HSE predicts that Hg on Si's site in beta-Si3N4 (P63/m) (charge -1, spin 1/2, about Cs symmetry, nucleus: Si with 4 N at 1.68 to 1.74 Å, 1.68 Å from the atom with the most spin) has a Voronoi atomic spin population ρ of -0.001 electrons, an integrated s spin density inside the atomic PAW sphere of -0.002 electrons, an integrated p spin density inside the atomic PAW sphere of -0.003 electrons and a d-projected spin magnetization within the atom's PAW sphere of 0.004 electrons. r2SCAN on HSE06 geometries predicts that a substitutional Cd impurity at the Si site in 4H-carborundum (4H polytype, charge 0, spin 1, on the hexagonal site of Si, about Cs symmetry, nucleus: Si with 4 C at 1.84 to 1.89 Å, 1.84 Å from the atom with the most spin, mean of 2 alike) has a Voronoi atomic spin population ρ of 0.003 electrons. r2SCAN on HSE06 geometries predicts that B on C's site next to Si on C's site in C (Fd-3m) (charge 0, spin 1/2, about C3v symmetry, nucleus: C with 4 C at 1.53 to 1.55 Å, 2.31 Å from the atom with the most spin, mean of 3 alike) has a Voronoi atomic spin population ρ of 0.043 electrons. r2SCAN on HSE06 geometries predicts that Ni on Ti's site in rutile TiO2 (P42/mnm) (charge +2, spin 1, about Cs symmetry, nucleus: Ni with 6 O at 1.85 to 1.87 Å, part of the defect, 1.86 Å from the atom with the most spin) (remark: a lower, rearranged state exists; the ground state is unsure) has a Voronoi atomic spin population ρ of 0.033 electrons.